reaction HI* → H* + I* on Si-terminated TiSi(210) (axes b < c < a) by rev-vdW-DF2 (remark: the saddle is mainly another motion than the bond's breaking) => r(I···H) of the scissile bond in the transition structure 1.68 Å, TS imaginary mode frequency with a frozen slab (absolute value) 430 1/cm, net charge on the adsorbate at the saddle point (Bader partitioning) -0.04 e, change in forward activation energy on including zero-point energy -0.04 eV
reaction HI* + O* → OH* + I* on Al-terminated γ-TiAl(110) by rev-vdW-DF2 => r(I···H) of the scissile bond in the transition structure 1.71 Å, d(H–O) at the transition state for the incipient bond 1.58 Å, TS imaginary mode frequency with a frozen slab (absolute value) 116 1/cm, net charge on the adsorbate at the saddle point (Bader partitioning) -1.61 e, change in forward activation energy on including zero-point energy -0.02 eV
reaction hfac* + HI* → Hhfac* + I* on Ir(111), Hhfac: hexafluoroacetylacetone (enol), hfac: hexafluoroacetylacetonate by rev-vdW-DF2 => r(I···H) of the scissile bond in the transition structure 1.70 Å, d(O–H) at the transition state for the incipient bond 2.01 Å, TS imaginary mode frequency with a frozen slab (absolute value) 40 1/cm, net charge on the adsorbate at the saddle point (Bader partitioning) -0.65 e, change in forward activation energy on including zero-point energy 0.00 eV
dissociation of adsorbed HI into adsorbed H and I on Si-terminated Mo3Si(110) by rev-vdW-DF2 => r(I···H) of the scissile bond in the transition structure 1.72 Å, TS imaginary mode frequency with a frozen slab (absolute value) 461 1/cm, net charge on the adsorbate at the saddle point (Bader partitioning) -0.03 e, change in forward activation energy on including zero-point energy -0.05 eV
the reaction HI* → H* + I* on Mo(110) precovered with 10.7 O per nm², 1.12 nm² cell by rev-vdW-DF2 (remark: the layer has a lower arrangement that the search missed; the saddle is mainly another motion than the bond's breaking) => r(I···H) of the scissile bond in the transition structure 1.70 Å, TS imaginary mode frequency with a frozen slab (absolute value) 464 1/cm, net charge on the adsorbate at the saddle point (Bader partitioning) 0.10 e, change in forward activation energy on including zero-point energy -0.05 eV
the reaction HI* + Br* → HBr* + I* on W(110) by rev-vdW-DF2 => r(I···H) of the scissile bond in the transition structure 1.95 Å, d(H–Br) at the transition state for the incipient bond 1.77 Å, TS imaginary mode frequency with a frozen slab (absolute value) 73 1/cm, net charge on the adsorbate at the saddle point (Bader partitioning) -0.50 e, change in forward activation energy on including zero-point energy -0.05 eV
dissociation of adsorbed HI into adsorbed H and I on Si-terminated TaSi2(10-12) by rev-vdW-DF2 => r(I···H) of the scissile bond in the transition structure 1.77 Å, TS imaginary mode frequency with a frozen slab (absolute value) 31 1/cm, net charge on the adsorbate at the saddle point (Bader partitioning) -0.22 e, change in forward activation energy on including zero-point energy -0.02 eV
reaction HI* + O* → OH* + I* on Al/Rh-terminated RhAl(110) by rev-vdW-DF2 => r(I···H) of the scissile bond in the transition structure 1.65 Å, d(H–O) at the transition state for the incipient bond 3.36 Å, TS imaginary mode frequency with a frozen slab (absolute value) 101 1/cm, net charge on the adsorbate at the saddle point (Bader partitioning) -1.37 e, change in forward activation energy on including zero-point energy -0.01 eV